NbIrCu (Pnma) by DFT (r2SCAN) => heat of formation -0.31 eV/atom
monoclinic BaSnMoO$_6$ (No. 11) by DFT (r2SCAN) => heat of formation -2.30 eV/atom
NiPd8In3 (Fmmm) by DFT (r2SCAN) => heat of formation -0.44 eV/atom
monoclinic SrAs$_3$ (strontium triarsenide) (No. 12) by DFT (r2SCAN) => heat of formation -0.73 eV/atom
La2TiO5 (Pnma) by r²SCAN+U => heat of formation -3.72 eV/atom
trigonal IrSe$_2$ (iridium diselenide) (No. 164), no spin by r²SCAN+rVV10 => heat of formation -0.29 eV/atom
orthorhombic Y$_2$Cu$_3$ (No. 64) by DFT (r2SCAN) => heat of formation -0.19 eV/atom
orthorhombic Sc$_2$Te$_2$Se (No. 36) by r²SCAN+rVV10 => heat of formation -1.59 eV/atom
monoclinic NbAs$_3$O$_3$ (No. 4), no spin by r²SCAN+rVV10 => heat of formation -1.53 eV/atom
orthorhombic In$_2$Ge$_2$S$_3$ (No. 17) by r²SCAN+rVV10 => heat of formation -0.35 eV/atom
rhombohedral TiWN$_3$ (No. 155) by DFT (r2SCAN) => heat of formation -0.90 eV/atom
monoclinic Ca$_3$Al$_2$As$_4$ (No. 12) by r²SCAN+rVV10 => heat of formation -1.15 eV/atom
triclinic MgSiTeO$_5$ (No. 2) by r²SCAN+rVV10 => heat of formation -2.37 eV/atom
Au3IrOF4 (Cmme) by r²SCAN+rVV10 => heat of formation -0.89 eV/atom
monoclinic NiCrVO$_5$ (No. 15) by DFT (r2SCAN) => heat of formation -2.15 eV/atom
monoclinic SbI (antimony monoiodide) (No. 12), no spin by r²SCAN+rVV10 => heat of formation -0.22 eV/atom